DFT results

Compound & Space group & Case & Theory & Remark & Closest atom–atom distance [Å] \\
\hline
monoclinic In₂Ga₃N₃As₂ & No. 8 & - & r2SCAN meta-GGA & - & 1.949 \\
Ca3HfZr2N6 & C2/m & - & HSE06 hybrid DFT & - & 2.236 \\
monoclinic Ir₂Co₂NiAl₅ & No. 10 & - & r2SCAN meta-GGA & - & 2.469 \\
monoclinic Ga₂AlP₃ & No. 9 & - & HSE06 hybrid DFT & - & 2.366 \\
monoclinic WPt₂Ni₂ & No. 12 & - & r2SCAN meta-GGA & - & 2.574 \\
Ca3Mg2Ga4 & C2/m & - & GGA-PBEsol & - & 2.602 \\
(100) tetragonal VTe₄ surface & No. 124 & 19.1 Å film & GGA-PBEsol & doubtful: the cells may differ in a second way, such as a distortion that only some of them made, so their differences needn't come from the stated change & 2.710 \\
monoclinic Rh₂In₉ & No. 14 & - & r2SCAN meta-GGA & - & 2.660 \\
monoclinic Sr₂Pt₂Al₃ & No. 12 & - & r2SCAN meta-GGA & - & 2.554 \\
α-NaVO₃ & - & - & HSE06 hybrid DFT & - & 1.619 \\
monoclinic FeBi₂SnO₆ & No. 14 & - & HSE06 hybrid DFT & - & 2.065 \\
monoclinic HfPtSi & No. 11 & - & r2SCAN meta-GGA & - & 2.428 \\
monoclinic CaNi₂In₂ & No. 12 & - & r2SCAN meta-GGA & - & 2.386 \\
monoclinic Ga₃NPSb & No. 8 & - & r2SCAN meta-GGA & - & 1.957 \\
monoclinic Hf₂CuGe₂ & No. 12 & - & r2SCAN meta-GGA & - & 2.359 \\
monoclinic Au₆Ag₂Zn₃ & No. 12 & - & r2SCAN meta-GGA & - & 2.655 \\
monoclinic Au₈Zn₂Sn & No. 12 & - & r2SCAN meta-GGA & - & 2.663 \\
Ga4N2PAs & Cm & - & r2SCAN meta-GGA & - & 1.950 \\
monoclinic SrCoGe₂O₆ & No. 15 & - & HSE06 hybrid DFT & - & 1.717 \\
Ni2AlP & P21/c & - & r2SCAN meta-GGA & - & 2.218 \\
monoclinic BiGaSe₃ & No. 11 & - & HSE06 hybrid DFT & - & 2.330 \\
monoclinic Sc₂CrF₈ & No. 12 & - & HSE06 hybrid DFT & - & 1.932 \\
monoclinic PtPdSi₂ & No. 11 & - & r2SCAN meta-GGA & - & 2.425 \\
monoclinic HgGeSe & No. 11 & - & GGA-PBEsol & - & 2.589 \\